crystal; case; functional; remark; result
bond-breaking step that turns adsorbed SiClF3 into adsorbed SiClF2 plus fluorine adatom on Co/Si-terminated CoSi(100); -; harmonic transition-state theory on RPBE//rev-vdW-DF2; "only an estimate, as no saddle converged; the reactant is unbound in this method, so this means little"; "200 °C forward rate constant, log10(k/s⁻¹) 3.0; 300 °C forward rate constant, log10(k/s⁻¹) 4.6; 400 °C forward rate constant, log10(k/s⁻¹) 5.7"
reaction Rh(EtCp)* → Rh* + (EtCp)* on Rh(111); -; harmonic transition-state theory on r2SCAN+rVV10//rev-vdW-DF2; "the same calculation in rev-vdW-DF2 missed its lab check on barriers; DFT didn't follow the whole path; the slab's lower magnetic state isn't used"; "200 °C forward rate constant, log10(k/s⁻¹) 2.7; 300 °C forward rate constant, log10(k/s⁻¹) 4.4; 400 °C forward rate constant, log10(k/s⁻¹) 5.6; log10 of the reverse rate constant in s⁻¹ at 300 °C, per site at unit coverages 5.6"
CHNH2(ads) → NH2(ads) + CH(ads) on Ru(10-15); -; harmonic transition-state theory on optB88-vdW//rev-vdW-DF2; the same calculation in rev-vdW-DF2 missed its lab check on barriers; "200 °C forward rate constant, log10(k/s⁻¹) 4.2; 300 °C forward rate constant, log10(k/s⁻¹) 5.9; 400 °C forward rate constant, log10(k/s⁻¹) 7.0; log10 of the reverse rate constant in s⁻¹ at 300 °C, per site at unit coverages -5.2"
dissociation of adsorbed SiCl3N(CH3)2 into adsorbed SiCl2N(CH3)2 and adsorbed Cl on the Ru/Si-terminated (110) surface of CsCl-type RuSi; -; harmonic transition-state theory on optB88-vdW//rev-vdW-DF2; the same calculation in rev-vdW-DF2 missed its lab check on barriers; "200 °C forward rate constant, log10(k/s⁻¹) 2.7; 300 °C forward rate constant, log10(k/s⁻¹) 4.3; 400 °C forward rate constant, log10(k/s⁻¹) 5.5; log10 of the reverse rate constant in s⁻¹ at 300 °C, per site at unit coverages -1.4; log₁₀ of the surface reaction probability per collision from the gas phase at 300 °C -6.3"
iPr-amd* + HCOOH* → HiPr-amd* + HCOO* on the Cu(111) surface; HiPr-amd: N,N'-diisopropylacetamidine, iPr-amd: N,N'-diisopropylacetamidinate; harmonic transition-state theory on optB88-vdW//rev-vdW-DF2; the same calculation in rev-vdW-DF2 missed its lab check on barriers; "log10 of the forward rate constant in s⁻¹ at 200 °C, per site at unit coverages 11.6; log10 of the forward rate constant in s⁻¹ at 300 °C, per site at unit coverages 11.6; log10 of the forward rate constant in s⁻¹ at 400 °C, per site at unit coverages 11.5; log10 of the reverse rate constant in s⁻¹ at 300 °C, per site at unit coverages 6.8"
reaction Al(CH3CH(CH2)CH3)2(hfac)* → Al(CH3CH(CH2)CH3)(hfac)* + CH3CH(CH2)CH3* on Al-terminated θ-CuAl2(001); hfac: hexafluoroacetylacetonate; harmonic transition-state theory on optB88-vdW//rev-vdW-DF2; "the same calculation in rev-vdW-DF2 missed its lab check on barriers; further bonds break past the saddle"; "200 °C forward rate constant, log10(k/s⁻¹) 7.4; 300 °C forward rate constant, log10(k/s⁻¹) 8.4; 400 °C forward rate constant, log10(k/s⁻¹) 9.2; log10 of the reverse rate constant in s⁻¹ at 300 °C, per site at unit coverages 4.4; log₁₀ of the surface reaction probability per collision from the gas phase at 300 °C 0.0"
the reaction SiOC(CH3)(CHC(CH3)(O))* → acac* + Si* on Ir(211); acac: acetylacetonate; harmonic transition-state theory on RPBE//rev-vdW-DF2; "a much lower path may exist; an earlier saddle may be higher; no saddle, and the path may rise further"; "200 °C forward rate constant, log10(k/s⁻¹) 0.0; 300 °C forward rate constant, log10(k/s⁻¹) 2.3; 400 °C forward rate constant, log10(k/s⁻¹) 4.0; log10 of the reverse rate constant in s⁻¹ at 300 °C, per site at unit coverages 0.0"
the reaction SiIN(CH3)2* → SiN(CH3)2* + I* on Si-terminated TaSi2(10-12); -; harmonic transition-state theory on rev-vdW-DF2; this method missed its lab check on barriers; "200 °C forward rate constant, log10(k/s⁻¹) 7.9; 300 °C forward rate constant, log10(k/s⁻¹) 8.9; 400 °C forward rate constant, log10(k/s⁻¹) 9.5"
loss of one Cl atom from adsorbed Al(CH3O)Cl2 to the surface, forming Al(CH3O)Cl* and Cl*, on Al-terminated Al3Ta(110); -; harmonic transition-state theory on r2SCAN+rVV10//rev-vdW-DF2; the same calculation in rev-vdW-DF2 missed its lab check on barriers; "200 °C forward rate constant, log10(k/s⁻¹) 6.1; 300 °C forward rate constant, log10(k/s⁻¹) 7.3; 400 °C forward rate constant, log10(k/s⁻¹) 8.2; log10 of the reverse rate constant in s⁻¹ at 300 °C, per site at unit coverages 12.6; log₁₀ of the surface reaction probability per collision from the gas phase at 300 °C 0.0"
SiCl2* dissociation into SiCl* and Cl* on the Si-terminated C49-TiSi2(021) surface (a < c < b); -; harmonic transition-state theory on r2SCAN+rVV10//rev-vdW-DF2; the same calculation in rev-vdW-DF2 missed its lab check on barriers; "200 °C forward rate constant, log10(k/s⁻¹) 6.2; 300 °C forward rate constant, log10(k/s⁻¹) 7.3; 400 °C forward rate constant, log10(k/s⁻¹) 8.0; log10 of the reverse rate constant in s⁻¹ at 300 °C, per site at unit coverages 1.0; log₁₀ of the surface reaction probability per collision from the gas phase at 300 °C 0.0"
the reaction HCN* → CN* + H* on Si-terminated Mo3Si(110); -; harmonic transition-state theory on rev-vdW-DF2; this method missed its lab check on barriers; "200 °C forward rate constant, log10(k/s⁻¹) 4.2; 300 °C forward rate constant, log10(k/s⁻¹) 5.9; 400 °C forward rate constant, log10(k/s⁻¹) 7.1; log10 of the reverse rate constant in s⁻¹ at 300 °C, per site at unit coverages 11.1; log₁₀ of the surface reaction probability per collision from the gas phase at 300 °C 0.0"
conversion of adsorbed Mo(NH)F6 to adsorbed Mo(HF)NF5 on Mo/N-terminated β-Mo2N(001); -; harmonic transition-state theory on RPBE//rev-vdW-DF2; "a reactant or product has no intact minimum; further bonds break past the saddle"; "200 °C forward rate constant, log10(k/s⁻¹) 5.5; 300 °C forward rate constant, log10(k/s⁻¹) 6.8; 400 °C forward rate constant, log10(k/s⁻¹) 7.7"
dissociation of adsorbed cyclo[C(CH2CH3)CH2CH2CH2CH2CH] into cyclo[C(CH2CH3)CH2CH2CH2CHCH]* and H* on Mo(110); -; harmonic transition-state theory on RPBE//rev-vdW-DF2; the reactant is unbound in this method, so this means little; "200 °C forward rate constant, log10(k/s⁻¹) 11.0; 300 °C forward rate constant, log10(k/s⁻¹) 11.4; 400 °C forward rate constant, log10(k/s⁻¹) 11.6"
decomposition of adsorbed SiH3OC(CH3)(CHC(CH3)(O)) to adsorbed acetylacetonate and adsorbed SiH3 on the silicon-terminated (111) surface of NiSi2; acac: acetylacetonate; harmonic transition-state theory on RPBE//rev-vdW-DF2; a lower, chelated state may have been missed; "200 °C forward rate constant, log10(k/s⁻¹) 5.9; 300 °C forward rate constant, log10(k/s⁻¹) 7.3; 400 °C forward rate constant, log10(k/s⁻¹) 8.2"
fragmentation of surface-bound SiH3OCH(CH2N(CH3)2)(CH3) into SiH3 and 1-dimethylamino-2-propanolate (dmap) adsorbates on δ-Ni2Si(100) with nickel termination (lattice constants b < a < c); dmap: 1-dimethylamino-2-propoxide; harmonic transition-state theory on optB88-vdW//rev-vdW-DF2; "the same calculation in rev-vdW-DF2 missed its lab check on barriers; it probably has a faster way to split"; "200 °C forward rate constant, log10(k/s⁻¹) -4.0; 300 °C forward rate constant, log10(k/s⁻¹) -1.1; 400 °C forward rate constant, log10(k/s⁻¹) 0.9; log10 of the reverse rate constant in s⁻¹ at 300 °C, per site at unit coverages 0.3; log₁₀ of the surface reaction probability per collision from the gas phase at 300 °C 0.0"
elementary step Ta(HN(CH3)2)(NH2)* → Ta(NH2)* + HN(CH3)2* over ε-TaN(10-11) with N termination; -; harmonic transition-state theory on optB88-vdW//rev-vdW-DF2; "the same calculation in rev-vdW-DF2 missed its lab check on barriers; the barrier may be too low, as DFT didn't follow the whole path"; "200 °C forward rate constant, log10(k/s⁻¹) 1.6; 300 °C forward rate constant, log10(k/s⁻¹) 3.6; 400 °C forward rate constant, log10(k/s⁻¹) 4.9; log10 of the reverse rate constant in s⁻¹ at 300 °C, per site at unit coverages 1.8"
the reaction SiClCH3* → SiCH3* + Cl* on Si-terminated hexagonal MoSi2(10-11); -; harmonic transition-state theory on rev-vdW-DF2; "this method missed its lab check on barriers; the saddle has no imaginary mode on a rigid slab; the surface itself rearranges"; "200 °C forward rate constant, log10(k/s⁻¹) 10.8; 300 °C forward rate constant, log10(k/s⁻¹) 11.1; 400 °C forward rate constant, log10(k/s⁻¹) 11.2; log10 of the reverse rate constant in s⁻¹ at 300 °C, per site at unit coverages 6.8"
reaction CpH* → (Cp)* + H* on Si-terminated ZrSi2(021) (axes c < a < b); -; harmonic transition-state theory on rev-vdW-DF2; this method missed its lab check on barriers; "200 °C forward rate constant, log10(k/s⁻¹) 4.5; 300 °C forward rate constant, log10(k/s⁻¹) 6.2; 400 °C forward rate constant, log10(k/s⁻¹) 7.3; log10 of the reverse rate constant in s⁻¹ at 300 °C, per site at unit coverages 4.1; log₁₀ of the surface reaction probability per collision from the gas phase at 300 °C -0.1"
TiI4* + H* → TiI3* + HI* on TiN(100) (N/Ti termination); -; harmonic transition-state theory on RPBE//rev-vdW-DF2; "an adsorbed state has a lower form, perhaps behind a barrier; a lower path, on which other bonds change too, may exist; DFT didn't follow the whole path"; "log10 of the forward rate constant in s⁻¹ at 200 °C, per site at unit coverages 5.0; log10 of the forward rate constant in s⁻¹ at 300 °C, per site at unit coverages 6.2; log10 of the forward rate constant in s⁻¹ at 400 °C, per site at unit coverages 7.0"
conversion of adsorbed AlH(CH3)2Cl and adsorbed ScCl2 into adsorbed Al(CH3)2Cl and adsorbed ScHCl2 on Al/Sc-terminated Al3Sc(111); -; harmonic transition-state theory on rev-vdW-DF2; "this method missed its lab check on barriers; the barrier may be too low, as DFT didn't follow the whole path; a lower minimum lies just before the saddle"; "log10 of the forward rate constant in s⁻¹ at 200 °C, per site at unit coverages 13.0; log10 of the forward rate constant in s⁻¹ at 300 °C, per site at unit coverages 13.1; log10 of the forward rate constant in s⁻¹ at 400 °C, per site at unit coverages 13.1"
the reaction PO* → O* + P* on Si-terminated NbSi2(10-12); -; harmonic transition-state theory on r2SCAN+rVV10//rev-vdW-DF2; the same calculation in rev-vdW-DF2 missed its lab check on barriers; "200 °C forward rate constant, log10(k/s⁻¹) 10.8; 300 °C forward rate constant, log10(k/s⁻¹) 11.2; 400 °C forward rate constant, log10(k/s⁻¹) 11.4"
WOF4* → WOF3* + F* on W(110); -; harmonic transition-state theory on RPBE//rev-vdW-DF2; -; "200 °C forward rate constant, log10(k/s⁻¹) 12.3; 300 °C forward rate constant, log10(k/s⁻¹) 12.4; 400 °C forward rate constant, log10(k/s⁻¹) 12.5; log10 of the reverse rate constant in s⁻¹ at 300 °C, per site at unit coverages 5.2; log₁₀ of the surface reaction probability per collision from the gas phase at 300 °C 0.0"
decomposition step of surface-bound cyclic C(CCH)CCHCHCH to cyclic C(CC)CCHCHCH plus adsorbed H on Al/Co-terminated CoAl(110); -; harmonic transition-state theory on RPBE//rev-vdW-DF2; -; "200 °C forward rate constant, log10(k/s⁻¹) 2.7; 300 °C forward rate constant, log10(k/s⁻¹) 4.6; 400 °C forward rate constant, log10(k/s⁻¹) 6.0; log10 of the reverse rate constant in s⁻¹ at 300 °C, per site at unit coverages 5.3"
H atom transfer from adsorbed W(CH3) to the Si-terminated (112) surface of tetragonal WSi2, leaving W(CH2)*; -; harmonic transition-state theory on r2SCAN+rVV10//rev-vdW-DF2; "the same calculation in rev-vdW-DF2 missed its lab check on barriers; the barrier may be too low, as DFT didn't follow the whole path"; "200 °C forward rate constant, log10(k/s⁻¹) 4.5; 300 °C forward rate constant, log10(k/s⁻¹) 5.7; 400 °C forward rate constant, log10(k/s⁻¹) 6.6; log10 of the reverse rate constant in s⁻¹ at 300 °C, per site at unit coverages 5.6"